Compound; System; Theory; Shortest Si-Cu bond length between adsorbate and surface [Å]
SiH4(ads) on clean Cu(111); adsorbed without dissociation, 1.14/nm²; rev-vdW-DF2; 2.42